Calculated properties

compound; case; functional; remark; result
amorphous InGaZnO4; O atom (neighbours Ga at 1.85 Å (which has 5 O), In at 2.14 Å (6 O), In at 2.24 Å (6 O)), defect-free, quenched sample 2, 1 eV broadening, energy scale calibrated to ZnO's measured peak; LAK with a full core hole on r²SCAN geometries; "such values missed their lab check; a learned potential made the glass"; "O K-edge onset energy (σ = 0.25 Mb) 531.39 eV; E_centroid (O K-edge XAS, 528–548 eV) 538.37 eV; O K-edge XANES peak energy (peak 1 of 4) 532.8 eV; O K-edge photoabsorption peak location (no. 2 of 4) 534.8 eV; energy of the 3rd of 4 absorption maxima at the oxygen K edge 539.8 eV; X-ray absorption peak energy E_p (O K edge, 4th of 4 peaks) 546.8 eV"
amorphous In-Ga-Zn oxide (In:Ga:Zn = 4:2:3); O atom (neighbours Ga at 1.88 Å (which has 5 O), Zn at 1.93 Å (4 O), In at 2.11 Å (6 O)), defect-free, quenched sample 3, 1 eV broadening, energy scale calibrated to ZnO's measured peak; r²SCAN with half a core hole; "such values missed their lab check; a learned potential made the glass"; "O K-edge onset energy (σ = 0.25 Mb) 531.41 eV; E_centroid (O K-edge XAS, 528–548 eV) 538.98 eV; O K-edge XANES peak energy (peak 1 of 3) 533.4 eV; O K-edge photoabsorption peak location (no. 2 of 3) 539.7 eV; energy of the 3rd of 3 absorption maxima at the oxygen K edge 542.9 eV"